DFT-r2SCAN run on tetragonal PdRh₂La₂ (101) [#127], slab thickness = 3.4 Å finished: workfunction = 2.54 eV
DFT-PBEsol run on cubic PuGe₃ (111) [#221], slab thickness = 4.8 Å (remark: not the ground state) finished: net magnetic moment μ = 1.40 μ_B/atom